DFT results

Calculations on the gas-phase reaction Cu(dmap) → Cu + dmap (dmap: 1-dimethylamino-2-propoxo) with PBE0-D3(BJ) yield a r(Cu-O), leaving ligand, reactant geometry of 1.862 angstrom, a r(Cu-N), leaving ligand, reactant geometry of 2.059 angstrom, a cumulative Wiberg-Mayer bond order of the leaving ligand to the remaining fragment of 0.68, a Bader fragment charge of the leaving ligand before dissociation of -0.57 e and an electronic bond dissociation energy without fragment relaxation of 310 kJ mol⁻¹.